oxidation of the Ge–H bond in GeF<sub>3</sub>-H by H<sub>2</sub>O<sub>2</sub> in aqueous solution, 3 additional explicit water molecules, 1 M etchant, stepwise oxidation; ωB97M-V/SMD//B3LYP-D4 (remark: this method missed its lab check; the change with temperature is unreliable; probably too high, as this functional overestimates saddles with a long O-O bond; ωB97M-V's barriers for Ge and SiGe are far above those from measured etch rates); effective activation Gibbs energy at 80 °C (maximum rise above the lowest preceding minimum, reactants included): 120.5 kJ mol⁻¹; log10 of the pseudo-first-order Eyring rate constant per bond in s⁻¹ at 80 °C and 1 mol/L etchant: -5.0